| formula | space group | theory | result |
|---|---|---|---|
| SnMoO$_2$ | #12 | r2SCAN+rVV10 | shortest Mo–O distance 2.13 angstrom; shortest Sn–O distance 2.30 angstrom |
| Ba$_3$Ir | #65 | r2SCAN+rVV10 | shortest Ba–Ir distance 3.01 angstrom |
| SrIn(BF4)F2 | P1 | r2SCAN+rVV10 | shortest B–F distance 1.38 angstrom; shortest In–F distance 2.14 angstrom; shortest Sr–F distance 2.33 angstrom |
| SrPdP | #194 | r2SCAN meta-GGA | shortest Pd–P distance 2.39 angstrom; shortest Sr–Pd distance 3.27 angstrom |
| YCu$_6$O$_8$ | #225 | r2SCAN meta-GGA | shortest Cu–O distance 1.92 angstrom; shortest Y–O distance 2.31 angstrom |
| Ga4SnO8 | C2/m | r2SCAN meta-GGA | shortest Ga–O distance 1.83 angstrom; shortest Sn–O distance 2.03 angstrom |
| strontianite (SrCO$_3$) | #62 | r2SCAN meta-GGA | shortest C–O distance 1.29 angstrom; shortest Sr–O distance 2.57 angstrom |
| TiV$_7$O$_{12}$ | #1 | r2SCAN meta-GGA | shortest Ti–O distance 1.90 angstrom; shortest V–O distance 1.94 angstrom |
| Bi7Nb3O18 | P1 | r2SCAN meta-GGA | shortest Nb–O distance 1.83 angstrom; shortest Bi–O distance 2.05 angstrom |
| NiPt$_5$ | #65 | r2SCAN meta-GGA | shortest Ni–Pt distance 2.69 angstrom; distance between nearest platinum atoms 2.70 angstrom |
| NiCoMnTe$_3$ | #11 | r2SCAN+rVV10 | shortest Ni–Te distance 2.50 angstrom; shortest Co–Te distance 2.53 angstrom; shortest Ni–Mn distance 2.68 angstrom |
| AgAlO$_2$ | #194 | r2SCAN meta-GGA | shortest Al–O distance 1.92 angstrom; shortest Ag–O distance 2.11 angstrom |
| stannite Cu$_2$MnSnS$_4$ | #121 | r2SCAN meta-GGA | shortest Cu–S distance 2.30 angstrom; shortest Mn–S distance 2.41 angstrom; shortest Sn–S distance 2.44 angstrom |
| Bi$_4$InTe$_7$ | #164 | r2SCAN+rVV10 | shortest Bi–Te distance 3.06 angstrom; shortest In–Te distance 3.09 angstrom |
| eulytine (Bi$_4$Si$_3$O$_{12}$) | - | r2SCAN meta-GGA | shortest Si–O distance 1.63 angstrom; shortest Bi–O distance 2.18 angstrom |
| Sr$_2$Au$_3$Si | #25 | r2SCAN meta-GGA | shortest Au–Si distance 2.47 angstrom; distance between nearest gold atoms 2.80 angstrom; shortest Sr–Au distance 3.21 angstrom; shortest Sr–Si distance 3.29 angstrom |
| 3R beta-CuSCN | R3m | r2SCAN meta-GGA | shortest C–N distance 1.16 angstrom; shortest C–S distance 1.66 angstrom; shortest Cu–N distance 1.88 angstrom |
| InAlN2 | Pmc21 | r2SCAN meta-GGA | shortest Al–N distance 1.88 angstrom; shortest In–N distance 2.13 angstrom |
| InGeTe | R-3m | r2SCAN+rVV10 | distance between nearest germanium atoms 2.54 angstrom; shortest In–Ge distance 2.62 angstrom; shortest In–Te distance 2.81 angstrom |
| Pb$_2$SeBr$_2$ | #166 | r2SCAN+rVV10 | shortest Pb–Br distance 3.03 angstrom; shortest Pb–Se distance 3.08 angstrom |
| Bi$_{10}$Mo$_3$O$_{24}$ | #5 | r2SCAN meta-GGA | shortest Mo–O distance 1.77 angstrom; shortest Bi–O distance 2.08 angstrom |
| Cu$_{12}$Sb$_4$S$_{13}$ tetrahedrite | - | r2SCAN meta-GGA | shortest Cu–S distance 2.24 angstrom; shortest Sb–S distance 2.46 angstrom |
| Y(NO$_3$)$_3$ | #14 | r2SCAN+rVV10 | shortest N–O distance 1.22 angstrom; shortest Y–O distance 2.32 angstrom |
| ScOsGe | #189 | r2SCAN meta-GGA | shortest Os–Ge distance 2.47 angstrom; shortest Sc–Ge distance 2.73 angstrom |